[RPBE//rev-vdW-DF2] acac-release step BH2OC(CH3)(CHC(CH3)(O))* ⟶ acac* + BH2* at the Mo(111) surface, acac: acetylacetonate: activation energy (E_a) relative to the adsorbed reactant state = 0.21 eV, E_a,app (from the gas-phase reactant) = -0.93 eV
[RPBE//rev-vdW-DF2] surface reaction cyclo[C(CH2CH2)CH(O)CHCHCHCH](ads) → cyclo[C(CH2CH)CH(O)CHCHCHCH](ads) + H(ads) on Ru(10-11): activation energy (E_a) relative to the adsorbed reactant state = 0.34 eV
[optB88-vdW//rev-vdW-DF2] the reaction AlH(acac)* → AlH* + acac* on Al/Sc-terminated Al3Sc(111), acac: acetylacetonate (remark: the same calculation in rev-vdW-DF2 missed its lab check; DFT didn't follow the whole path): activation energy (E_a) relative to the adsorbed reactant state = 0.63 eV
[rev-vdW-DF2] loss of one hydrogen atom from CH3* to give CH2* + H* on Ir(111) precovered with CH3 at 7.8 per nm², lateral cell area: 1.03 nm² (remark: this method missed its lab check on clean surfaces' barriers): activation energy (E_a) relative to the adsorbed reactant state = 0.30 eV, TS energy shift, covered minus clean surface, gas-referenced = 1.03 eV
[rev-vdW-DF2] the reaction CH3Cl* → CH3* + Cl* on Si/Ti-terminated C54-TiSi2(131) (axes a < b < c) (remark: this method missed its lab check): activation energy (E_a) relative to the adsorbed reactant state = 0.58 eV, E_a,app (from the gas-phase reactant) = -0.36 eV
[optB88-vdW//rev-vdW-DF2] SiF3N(CH3)2* → N(CH3)2* + SiF3* over the Si-terminated (011) facet of IrSi (b < a < c) (remark: the same calculation in rev-vdW-DF2 missed its lab check): activation energy (E_a) relative to the adsorbed reactant state = 0.26 eV, E_a,app (from the gas-phase reactant) = -0.75 eV
[rev-vdW-DF2] Cp ligand loss from Al(N(CH3)2)(Cp)* to give Al(N(CH3)2)* and adsorbed Cp on Al/Co-terminated CoAl(110) (remark: this method missed its lab check): activation energy (E_a) relative to the adsorbed reactant state = 0.41 eV
[rev-vdW-DF2] reaction CNH* → NH* + C* on Ni/Si-terminated NiSi(010) (axes b < a < c) (remark: this method missed its lab check): activation energy (E_a) relative to the adsorbed reactant state = 1.09 eV
[optB88-vdW//rev-vdW-DF2] SiClN(CH3)2_ads → N(CH3)2_ads + SiCl_ads step on the Ru/Si-terminated surface of CsCl-type RuSi(110) (remark: the same calculation in rev-vdW-DF2 missed its lab check): activation energy (E_a) relative to the adsorbed reactant state = 1.03 eV
[RPBE//rev-vdW-DF2] ring-opening step cyclo[CCHCHCHCHCH]* -> CHCHCHCHCHC* on the Ni(111) surface: activation energy (E_a) relative to the adsorbed reactant state = 0.72 eV
[RPBE//rev-vdW-DF2] I loss from SiClI* to give SiCl* and I* on the Si-terminated (210) facet of TiSi (axis convention b < c < a): activation energy (E_a) relative to the adsorbed reactant state = 0.15 eV
[r²SCAN+rVV10//rev-vdW-DF2] the reaction CH2NH2* → CH2* + NH2* on Al/Ni-terminated NiAl(110) (remark: the same calculation in rev-vdW-DF2 missed its lab check): activation energy (E_a) relative to the adsorbed reactant state = 1.24 eV
[optB88-vdW//rev-vdW-DF2] reaction TaBr* → Ta* + Br* on N-terminated ε-TaN(10-11) (remark: the same calculation in rev-vdW-DF2 missed its lab check): activation energy (E_a) relative to the adsorbed reactant state = 0.55 eV
[rev-vdW-DF2] elementary step CH4* + * → CH3* + H* on Mo3Si(110) with Si termination (remark: this method missed its lab check; the barrier may be too low, as DFT didn't follow the whole path): activation energy (E_a) relative to the adsorbed reactant state = 1.05 eV, E_a,app (from the gas-phase reactant) = 0.91 eV
[rev-vdW-DF2] CHC(a) → CH(a) + C(a) on TiAl(110) (γ phase, Al-terminated) (remark: this method missed its lab check): activation energy (E_a) relative to the adsorbed reactant state = 0.90 eV
[r²SCAN+rVV10//rev-vdW-DF2] the reaction CH3N(C)CH* → CH3NC* + CH* on Co(0001) (remark: the same calculation in rev-vdW-DF2 missed its lab check): activation energy (E_a) relative to the adsorbed reactant state = 0.57 eV
[r²SCAN+rVV10//rev-vdW-DF2] reaction Hf(N(CH3)2)2(NH2)* → Hf(N(CH3)2)(NH2)* + N(CH3)2* on Hf/N-terminated HfN(100) (remark: the same calculation in rev-vdW-DF2 missed its lab check; the program warned about an electronic state): activation energy (E_a) relative to the adsorbed reactant state = 0.91 eV
[optB88-vdW//rev-vdW-DF2] surface reaction C2H5_ads → C2H4_ads + H_ads on IrAl(110), Al/Ir termination (remark: the same calculation in rev-vdW-DF2 missed its lab check): activation energy (E_a) relative to the adsorbed reactant state = 0.68 eV
[optB88-vdW//rev-vdW-DF2] surface reaction Ti(CH3)Cl3_ads → Ti(CH2)Cl3_ads + H_ads on TiN(100), N/Ti termination (remark: the same calculation in rev-vdW-DF2 missed its lab check): activation energy (E_a) relative to the adsorbed reactant state = 1.44 eV, E_a,app (from the gas-phase reactant) = -2.15 eV
[rev-vdW-DF2] the reaction cyclo[CCCCHCHCH]* → CCHCHCHCC* on Al-terminated RuAl(100) (remark: this method missed its lab check; only an estimate, as no saddle converged): activation energy (E_a) relative to the adsorbed reactant state = 2.16 eV
[r²SCAN+rVV10//rev-vdW-DF2] the reaction CoI2* → CoI* + I* on Co/Si-terminated CoSi(100) (remark: the same calculation in rev-vdW-DF2 missed its lab check; the energy of spin polarization is rev-vdW-DF2's; the slab's lower magnetic state isn't used): activation energy (E_a) relative to the adsorbed reactant state = 0.85 eV
[rev-vdW-DF2] elementary step CH3O* + * → CH3* + O* on tetragonal MoSi2(112) with Si termination (remark: this method missed its lab check): activation energy (E_a) relative to the adsorbed reactant state = 2.00 eV
[RPBE//rev-vdW-DF2] elementary step AlH2F* + * → AlHF* + H* on Al3Ta(110) with Al termination (remark: the top lies below the separated reactants or products): activation energy (E_a) relative to the adsorbed reactant state = 0.48 eV, E_a,app (from the gas-phase reactant) = -1.10 eV
[RPBE//rev-vdW-DF2] elementary step SiCl2F2* + * → SiCl2F* + F* on Mo5Si3(110) with Si termination (remark: the reactant is unbound in this method, so this means little): activation energy (E_a) relative to the adsorbed reactant state = 1.19 eV
[optB88-vdW//rev-vdW-DF2] Al(C2H5)3I* → Al(C2H5)3* + I* on the Al-terminated θ-CuAl2(001) surface (remark: the same calculation in rev-vdW-DF2 missed its lab check; only an estimate, as no saddle converged): activation energy (E_a) relative to the adsorbed reactant state = 0.45 eV
[optB88-vdW//rev-vdW-DF2] reaction Ni(Cp)* → Ni(cyclo[CCHCHCHCH])* + H* on Si-terminated NiSi2(111) (remark: the same calculation in rev-vdW-DF2 missed its lab check): activation energy (E_a) relative to the adsorbed reactant state = 1.83 eV
[RPBE//rev-vdW-DF2] the reaction Ti(cyclo[CCHCHCHCHCH])(C6H6)* → Ti(C6H6)* + cyclo[CCHCHCHCHCH]* on Al-terminated Al3Ti(110): activation energy (E_a) relative to the adsorbed reactant state = 0.00 eV
[r²SCAN+rVV10//rev-vdW-DF2] elementary step CoH(PF3)2* + * → Co(PF3)2* + H* on CoSi2(111) with Si termination (remark: the same calculation in rev-vdW-DF2 missed its lab check): activation energy (E_a) relative to the adsorbed reactant state = 0.09 eV
[r²SCAN+rVV10//rev-vdW-DF2] surface reaction CH3CHCHC(CH3)O_ads → CH3CCHC(CH3)O_ads + H_ads on RhAl(110), Al/Rh termination (remark: the same calculation in rev-vdW-DF2 missed its lab check): activation energy (E_a) relative to the adsorbed reactant state = 0.78 eV, E_a,app (from the gas-phase reactant) = -1.16 eV
[r²SCAN+rVV10//rev-vdW-DF2] *Mo(NH)(OH)Cl → *Mo(OH)Cl + *NH on β-Mo2N(001) (Mo/N-terminated) (remark: the same calculation in rev-vdW-DF2 missed its lab check; a much lower path may exist): activation energy (E_a) relative to the adsorbed reactant state = 1.30 eV
[r²SCAN+rVV10//rev-vdW-DF2] decomposition SiHCl2* → SiCl2* + H* over Ni-terminated δ-Ni2Si(100), indexed with b < a < c (remark: the same calculation in rev-vdW-DF2 missed its lab check): activation energy (E_a) relative to the adsorbed reactant state = 0.30 eV
[r²SCAN+rVV10//rev-vdW-DF2] surface reaction SiCl3CH2CHCH2(a) → CH2CHCH2(a) + SiCl3(a) on Si-terminated MnP-structured RhSi(011) (axes b < a < c) (remark: the same calculation in rev-vdW-DF2 missed its lab check): activation energy (E_a) relative to the adsorbed reactant state = 1.54 eV, E_a,app (from the gas-phase reactant) = 0.29 eV